Simulation summary

Q: What does vdW-DF-cx give for the (110) surface of Zr8N2O3 (space group C2/m) (5.5 Å film)?
A: The density of states within about 0.2 eV of the Fermi level is 0.884 states/eV per atom.

Q: What does r2SCAN give for NbSi (space group P2_13)?
A: The density of states within about 0.2 eV of the Fermi level is 0.450 states/eV per atom.

Q: What does r2SCAN give for a Fe3Co(100) slab (space group P4/nmm) (4.2 Å thick film)?
A: The density of states within about 0.2 eV of the Fermi level is 0.764 states/eV per atom, the spin polarisation near the Fermi level is -54.80 % and the largest spin moment on one atom is 3.244 μB.

Task: estimate the r2SCAN result for Ru5RhPt2 (space group P3m1).
Answer: density of states within about 0.2 eV of the Fermi level 0.991 states/eV per atom

Q: What does r2SCAN+SOC give for a Zr3Au(110) slab (space group P4/mmm) (11.3 Å thick film)?
A: The density of states within about 0.2 eV of the Fermi level is 1.094 states/eV per atom.

Task: estimate the MS-B86bl result for a (110) film of HfFeRhAl (thickness ≈ 9 Å, Tl substituted for the outermost Al).
Answer: density of states within about 0.2 eV of the Fermi level 0.385 states/eV per atom, spin polarisation near the Fermi level -24.63 % and largest spin moment on one atom 1.937 μB

Task: estimate the PBEsol result for HfPdNi (space group I4mm).
Answer: density of states within about 0.2 eV of the Fermi level 0.697 states/eV per atom and mean Fermi velocity 3.601 10⁵ m/s

Q: What does LDA give for Zr2NiGe2 (space group C2/m)?
A: The density of states within about 0.2 eV of the Fermi level is 0.557 states/eV per atom.